First-principles data

| compound | space group | system | functional | bandgap of the input band structure (HSE06 with SOC) [eV] |
|---|---|---|---|---|
| CaSnTe2 | P4/nmm | temperature: 300, bands: hse06, carriers: holes, doping: 19 | r2SCAN's bands fitted to HSE06's (with spin-orbit coupling) | 0.73 |
| BiSbTe4 | Cm | temperature: 600, bands: hse06, carriers: electrons, doping: 19 | r2SCAN's bands fitted to HSE06's (with spin-orbit coupling) | 0.26 |
| PbS3 | P21/m | - | r2SCAN's bands fitted to HSE06's (with spin-orbit coupling) | 0.43 |
| Y₅ScN₆ | C2/m | - | r2SCAN's bands fitted to HSE06's (with spin-orbit coupling) | 1.03 |
| ZrAuAl | F4̄3m | temperature: 900, bands: hse06, carriers: holes, doping: 19 | r2SCAN's bands fitted to HSE06's (with spin-orbit coupling) | 0.75 |
| Hf₂ZrN₄ | Cmcm | - | r2SCAN's bands fitted to HSE06's (with spin-orbit coupling) | 0.74 |
| WMoTe₄ | P6̄m2 | temperature: 900, bands: hse06, carriers: electrons, doping: 19 | r2SCAN's bands fitted to HSE06's (with spin-orbit coupling) | 0.94 |
| KSnSb | P3m1 | temperature: 600, bands: hse06, carriers: electrons, doping: 19 | r2SCAN's bands fitted to HSE06's (with spin-orbit coupling) | 0.62 |
| tetragonal TlInSe2 | I4/mcm | temperature: 600, bands: hse06, carriers: electrons, doping: 19 | r2SCAN's bands fitted to HSE06's (with spin-orbit coupling) | 0.89 |
| Cd₂SbAs | Pca2₁ | temperature: 600, bands: hse06, carriers: holes, doping: 19 | r2SCAN's bands fitted to HSE06's (with spin-orbit coupling) | 0.54 |
| TiAuIn | F4̄3m | temperature: 300, bands: hse06, carriers: holes, doping: 19 | r2SCAN's bands fitted to HSE06's (with spin-orbit coupling) | 0.67 |
| SnGeS₂ | P2₁/c | temperature: 600, bands: hse06, carriers: electrons, doping: 19 | r2SCAN's bands fitted to HSE06's (with spin-orbit coupling) | 1.49 |
| Ag₂ZnSiTe₄ | I4̄ | temperature: 600, bands: hse06, carriers: electrons, doping: 19 | r2SCAN's bands fitted to HSE06's (with spin-orbit coupling) | 1.34 |
| MgIn2SnO6 | Ibca | temperature: 300, bands: hse06, carriers: electrons, doping: 19 | r2SCAN's bands fitted to HSE06's (with spin-orbit coupling) | 3.16 |
| CaLa₂Te₄ | I4̄2d | - | r2SCAN's bands fitted to HSE06's (with spin-orbit coupling) | 1.54 |
| Sn₃TeSe₂ | Pnma | temperature: 600, bands: hse06, carriers: electrons, doping: 19 | r2SCAN's bands fitted to HSE06's (with spin-orbit coupling) | 0.77 |
| Ga₂Te₃ | Cc | temperature: 600, bands: hse06, carriers: holes, doping: 19 | r2SCAN's bands fitted to HSE06's (with spin-orbit coupling) | 1.15 |
| PbTe | P6₃/mmc | temperature: 300, bands: hse06, carriers: holes, doping: 19 | r2SCAN's bands fitted to HSE06's (with spin-orbit coupling) | 0.13 |
| Ag3TaTe4 | P-43m | temperature: 900, bands: hse06, carriers: electrons, doping: 19 | r2SCAN's bands fitted to HSE06's (with spin-orbit coupling) | 1.75 |
| Li₃GeSb₃Te₇ | R3 | temperature: 600, bands: hse06, carriers: electrons, doping: 19 | r2SCAN's bands fitted to HSE06's (with spin-orbit coupling) | 0.93 |
| MgCd₇Te₁₆ | P4̄ | - | r2SCAN's bands fitted to HSE06's (with spin-orbit coupling) | 1.28 |
| SiC | P-3m1 | temperature: 900, bands: hse06, carriers: holes, doping: 19 | r2SCAN's bands fitted to HSE06's (with spin-orbit coupling) | 1.25 |
| BiRhSe | Pbca | temperature: 600, bands: hse06, carriers: electrons, doping: 19 | r2SCAN's bands fitted to HSE06's (with spin-orbit coupling) | 0.58 |
| ZrAuIn | F-43m | temperature: 900, bands: hse06, carriers: holes, doping: 19 | r2SCAN's bands fitted to HSE06's (with spin-orbit coupling) | 0.58 |